LAK ΔSCF on r2SCAN geometries run on a-In–Ga–Zn–O with cation ratio In:Ga:Zn = 4:1:1, Ga atom (with a share of the trapped electrons; neighbours O at 1.85, 1.87 and 1.90 Å; nearest metal In at 2.79 Å; 1.66 Å from the defect) at an O vacancy holding one H (charge -1; as H on metal; the missing O was bonded to 4 In; nearest metals Ga at 1.7 Å, In at 1.7 Å, In at 1.8 Å, In at 3.2 Å and Zn at 3.6 Å) (remark: not checked against measurements; a learned potential made the glass; it may ionize in a larger cell; metals trap two of the electrons, and in HSE06 such forms are almost never as stable as charge +1; without the cell's charged background, about 0.2 eV higher per unit of positive charge) finished: core-level Ga 2p binding-energy shift (relative to its element's mean in the defect-free film) = -0.69 eV
HSE06 hybrid DFT run on oxygen vacancy (V_O) in the vicinity of the GeO2/Ge(001) interface, 0.6 Å into the amorphous GeO2 from interface 1, total charge +1, reaction: among the atoms of Ge-H-Ge, a step that breaks Ge-H and forms Ge-Ge and O-H (remark: one path at one site in one model; an end point may not be fully relaxed; may include a change elsewhere in the stack; the path dips below its end; the products have a lower arrangement; not checked against measurements) finished: reaction energy (final less initial state) = 0.27 eV
RPBE//rev-vdW-DF2 run on NH* on Al/Ru-terminated RuAl(110), 1.01 nm² of surface per periodic cell (remark: not checked against measurements) finished: mean formation energy per adsorbate (1.0 per nm², against NH3(g) and H2(g)) = -0.01 eV, mean formation energy per adsorbate (3.9 per nm², against NH3(g) and H2(g)) = -0.01 eV, mean formation energy per adsorbate (5.9 per nm², against NH3(g) and H2(g)) = 0.04 eV, mean formation energy per adsorbate (7.9 per nm², against NH3(g) and H2(g)) = 0.10 eV, mean formation energy per adsorbate (9.9 per nm², against NH3(g) and H2(g)) = 0.18 eV, mean formation energy per adsorbate (11.8 per nm², against NH3(g) and H2(g)) = 0.25 eV
r2SCAN+rVV10 run on wurtzite ZnO with 50% Mg on the cation sublattice, zero stress, single Zn24Mg24O48 SQS, homogeneous polarization switching via the nonpolar h-BN-like phase (remark: not checked against measurements) finished: switching barrier = 31.0 meV per formula unit, energy of the reversed state relative to the start, with the dopants left in place = 0.0 meV per formula unit
binary-encounter-Bethe (BEB) theory on Hartree-Fock orbitals with an ωB97M-V threshold run on gaseous W(CO)(N2), name: carbonyl(dinitrogen)tungsten (remark: not checked against measurements; Hartree-Fock's electronic state may differ from DFT's; a ground state's spin is unsure) finished: total electron-impact ionization cross section at 50 eV = 10.7 Å², total electron-impact ionization cross section at 70 eV = 11.4 Å², total electron-impact ionization cross section at 100 eV = 11.1 Å², total electron-impact ionization cross section at 200 eV = 9.07 Å², total electron-impact ionization cross section at 500 eV = 5.46 Å², total electron-impact ionization cross section at 1000 eV = 3.35 Å²
ωB97M-V//r2SCAN+rVV10 run on m-ZrO2(-111) hydroxylated with 4.5 bridging OH nm⁻², reaction O-H* + HfCl4 → O-HfCl3* + HCl at a full inhibitor layer of butylphosphonic acid (bound by BuPO3H2 + OH* → PC4H10O3* + H2O; 4.5 per nm²), less one molecule per cell,, cell footprint 1.33 nm² (remark: not checked against measurements; other bonds change too; the reference layer relaxed to a lower form; the separated products may be too high) finished: reaction energy (from the separated reactants to the separated products) = -0.38 eV
DD-RSH-CAM + a hydrogenic model with r2SCAN's band mass run on 3C-SiC, substitutional nitrogen impurity at the carbon site (remark: this method missed its lab check) finished: transition level above valence band (+1/0) = 2.40 eV, transition level below conduction band (+1/0) = 0.04 eV; vs observed: SiC (3C, F-43m): defect level below the conduction band 0.06 eV (for N, 300 K, donor), defect level below the conduction band 54 meV (for N, donor, k site)
r2SCAN-D4//ωB97X-D3(BJ) run on the gas-phase ion-pair formation e⁻ + GeFBr → GeBr⁺ + F⁻ + e⁻ (remark: not checked against measurements) finished: thermochemical threshold energy at 0 K = 9.49 eV
r2SCAN meta-GGA run on Cu (Fm-3m), Ti on Cu's site (remark: the same calculation in PBEsol missed its lab check) finished: relaxation volume = 5.2 Å³, slope of the formation energy with tensile biaxial strain in the (111) plane = -68 meV/%, slope of the formation energy with tensile strain under uniaxial stress along [100] = -9 meV/%
HSE06 on r2SCAN geometries run on amorphous InGaZnO4, O atom (neighbours Zn at 1.95 Å (which has 3 O), Zn at 1.98 Å (4 O), In at 2.15 Å (6 O), In at 2.34 Å (6 O); 2.83 Å from the defect) at an O vacancy holding one H (charge 0; as H on metal; the missing O was bonded to 1 In, 1 Ga and 1 Zn; nearest metals In at 1.9 Å, Zn at 2.0 Å, Ga at 2.3 Å, In at 2.8 Å and In at 3.5 Å) (remark: a learned potential made the glass; it may ionize in a larger cell; this form is never the stable one in HSE06) finished: net s spin on the atom (in its PAW sphere) = 0.006 electrons, net p spin on the atom (in its PAW sphere) = 0.046 electrons
rev-vdW-DF2//r2SCAN+rVV10 run on amorphous TiO2 with 4.1×10¹⁴ OH/cm², reaction MoCl5 → MoCl4* + Cl* at a full inhibitor layer of butanethiol (bound by BuSH + OH* → C4H9S* + H2O; 2.7 per nm²), cell footprint 1.46 nm² (remark: not checked against measurements; one patch of a glass that a learned potential made) finished: reaction energy (from the separated reactants to the adsorbed products) = -0.74 eV
r2SCAN meta-GGA run on TaTiN2 (I41/amd, #141), Al_i migration, atomically ordered alloy finished: Bader charge of Al (in the lowest state) = 2.44 e, magnetic moment of Al (in the lowest state) = 0.0 μB, relaxation volume (in the lowest state) = 20.0 Å³, shortest Al-N distance (in the lowest state) = 1.79 Å, shortest Al-Ti distance (in the lowest state) = 2.32 Å
HSE06 hybrid DFT run on cubic GaAs, antisite gallium on the arsenic sublattice, charge -1, spin 1/2, about C3v symmetry, nucleus: As with 4 Ga at 2.45 to 2.46 Å, 8.09 Å from the atom with the most spin, mean of 3 alike (remark: the isotropic part lacks core polarization; in a test radical the isotropic part was over 25% off the all-electron value) finished: isotropic ⁷⁵As hyperfine coupling a = 13.3 MHz, axial ⁷⁵As hyperfine coupling b (A∥ = a + 2b) = 5.76 MHz
harmonic transition-state theory on rev-vdW-DF2 run on reaction Mo((CH3)3CN)2(N(CH3)2)2* → Mo(CH3C(CH2)(CH3)N)((CH3)3CN)(N(CH3)2)2* + H* on Mo(110) precovered with 1.7 N(CH3)2 per nm², 1.75 nm² of surface per periodic cell (remark: this method missed its lab check on clean surfaces' barriers; may be too fast, as any rise to the separated fragments isn't counted) finished: log10 of the forward rate constant in s⁻¹ (200 °C) = 9.0, log10 of the forward rate constant in s⁻¹ (300 °C) = 9.7, log10 of the forward rate constant in s⁻¹ (400 °C) = 10.2, log10 of the reaction probability per collision from the gas (300 °C, if the layer doesn't block it) = 0.0
r2SCAN meta-GGA run on Ge (Fd-3m, #227), Frank partial bounding an intrinsic stacking fault, Burgers vector 1/3⟨111⟩, line along ⟨110⟩, fault plane (111), core structure: 5/7 ring, with every atom fourfold, dipole array with cores 17 Å apart (remark: not checked against measurements; the cell has little or no gap, so it may not be converged) finished: smallest bond angle (at the core) = 86 degrees, largest bond angle (at the core) = 134 degrees
ωB97M-V//ωB97X-D3(BJ) run on gas-phase release of a singly charged fluorine cation from SiFBrI⁺ to form SiBrI (remark: not checked against measurements) finished: dissociation energy at 0 K = 14.32 eV
harmonic transition-state theory on RPBE//rev-vdW-DF2 run on reaction HCl* → Cl* + H* on Al-terminated θ-CuAl2(001) precovered with 5.5 Cl per nm², 1.46 nm² of surface per periodic cell (remark: any barrier to entering the layer is left out) finished: log10 of the reaction probability per collision from the gas (300 °C, if the layer doesn't block it) = -7.3
TASK run on defect complex of an oxygen vacancy and an added nitrogen atom near the a-HfO2/a-In3GaZn2O8 heterointerface, 0.0 Å from interface 2 on the amorphous HfO2 side (remark: one site in one model; a metastable level in HSE06; the glass itself may hold the carrier; includes a wider rearrangement of the stack; the same calculation in HSE06 missed its lab check) finished: transition level above valence band of amorphous In3GaZn2O8 (+2/+1) = 1.37 eV, transition level above valence band of amorphous In3GaZn2O8 (+1/0) = 0.79 eV
PBE0-D3(BJ)//ωB97X-D3(BJ) run on gaseous SnHMe2, name: hydridodimethyltin (remark: not checked against measurements) finished: vertical ionization energy = 7.51 eV, adiabatic ionization energy = 6.67 eV, vertical electron affinity = 0.89 eV, adiabatic electron affinity = 1.53 eV, anion vertical detachment energy = 1.93 eV
GGA-PBEsol run on tetragonal polymorph of ZrO2 (P42/nmc) with titanium replacing 6.25% of the host cations, epitaxially strained to the (001) plane of the polar phase at 0% biaxial strain, in its own lowest-energy orientation, single Zr30Ti2O64 SQS (remark: the same calculation in r2SCAN+rVV10 missed its lab check) finished: mean static permittivity (at fixed strain) = 52.3, static permittivity normal to the film (at fixed strain, with its fourfold axis in the film's plane) = 72.0, lowest principal static permittivity (at fixed strain) = 19.7, middle principal static permittivity (at fixed strain) = 55.0, highest principal static permittivity (at fixed strain) = 82.2
ωB97M-V//ωB97X-D3(BJ) run on gas-phase dissociation InH3(py)⁺ (in loosely held pieces) → InH3⁺ (as loosely held pieces) + pyridine, py: pyridine (remark: not checked against measurements) finished: dissociation energy at 0 K = 3.03 eV
ωB97M-V//ωB97X-D3(BJ) run on gas-phase dissociation MgCl(OtBu)⁺ → MgCl + OtBu⁺ (rearranged) (remark: not checked against measurements) finished: dissociation energy at 0 K = 0.99 eV
r2SCAN+rVV10 run on NH on Se's site in free-standing monolayer 2H-MoSe2 finished: most stable charge with Fermi level in mid gap = 0.00 e
r2SCAN+rVV10 run on 180° domain wall parallel to (11-20) in ZnO (wurtzite, P6_3mc), armchair inversion domain boundary, +1% biaxial strain perpendicular to the c axis (remark: this method missed its lab check) finished: expansion across the wall = 7 pm